DFT results

Within DFT (PBEsol), the band of the Si-O stretch of OH bonded to Si (mixed with the bend of OH bonded to Si; the lower in wavenumber of 2 such; one mode per cell) at the reacting site after the step O-HfCl2(OH)* + H2O → O-HfCl(OH)2* + HCl (earlier: HfCl4 binds at O-H and loses Cl as HCl, then H2O replaces the grafted group's Cl with OH, releasing HCl) on α-cristobalite SiO2(101) surface with 4.9 single silanol groups per nm² (simulation cell of 1.6 nm²) (remark: not checked against measurements; the product may have lower forms) is found to have an infrared band strength per cell for out-of-plane polarisation of 41 km/mol.
The band of the Si-H stretch of SiH bonded to three Si (2 modes per cell) beside the reacting site before the step Si2H6(g) → SiH3* + SiH3* (at two bonded surface atoms (bare Ge and bare Ge)) on H-terminated Si(110) (apart from the reaction site) (simulation cell of 1.3 nm²) was studied in r2SCAN+rVV10 (remark: not checked against measurements), where its infrared band strength per cell for out-of-plane polarisation equals 21 km/mol.
The band of the antisymmetric N-H stretch of NH2 bonded to Si (one mode per cell) at the reacting site after the step N-H* + Hf(NMe2)4 → N-Hf(NMe2)3* + HNMe2 on β-phase Si3N4 (10-10) surface with areal densities of 4.5 NH2/nm² and 4.5 NH/nm² (simulation cell of 1.3 nm²) was studied in r2SCAN+rVV10 (remark: not checked against measurements; the product may have lower forms), where its infrared band strength per cell for out-of-plane polarisation equals 0.3 km/mol.